DFT results

PBEsol run on Fe2Pt5Ni3 (P4/mmm), (110) surface plane, 7.6 Å film finished: net moment = 0.95 μB/atom
PBEsol run on calcium disilicide (CaSi2) (I41/amd), Hf-on-Ca substitution, 1 in 10 finished: substitution energy = 0.97 eV
PET-MAD-S 1.6 (machine-learned potential) run on Ca2AuBi (Fm-3m) finished: energy of formation = -0.92 eV/atom
PBEsol run on GaAlPAs (P3m1), neutral antisite Al on the P sublattice, 36-atom cell finished: calculated gap between filled and empty levels = 0.000 eV
HSE06 run on La3PSe2 (C2/m), (010) surface plane, 6.4 Å film (remark: doubtful) finished: work function = 2.57 eV
r²SCAN run on BaMgBiH (P4/nmm), (100) surface plane, 9.4 Å film finished: electron affinity = 2.05 eV
PBEsol run on BeZnS2 (I-42d), (110) surface plane, 7.2 Å film finished: calculated band gap = 3.09 eV
r²SCAN run on In4NP2As (Pmm2), Ge-on-P substitution, 1 in 8 finished: lattice constant a = 4.008 Å, lattice constant b = 8.221 Å, lattice constant c = 5.716 Å, mean distance from the doped site to its 4 nearest neighbours = 2.571 Å, change in volume per atom = 0.685 %
r²SCAN run on In5PAs3Sb (C2), S-on-As substitution (site 2 of 3), 1 in 9 finished: substitution energy = 0.15 eV
r²SCAN run on ZrCuGe2 (P4/nmm), As-on-Ge substitution (4-fold site), 1 in 16 finished: lattice constant a = 3.773 Å, lattice constant c = 9.265 Å, mean distance from the doped site to its 4 nearest neighbours = 2.472 Å, change in volume per atom = -0.029 %
SG4 run on Pt4Au5 (I4/mmm), (110) surface plane, 12.1 Å film (remark: doubtful: it includes the strain energy of another functional's geometry) finished: surface energy = 2.00 J/m2
HSE06 run on GaAl3N2P2 (P3m1), Zn substituting for Ga, 1 in 4 finished: calculated widest gap near the Fermi level = 0.464 eV, calculated gap between filled and empty levels = 0.000 eV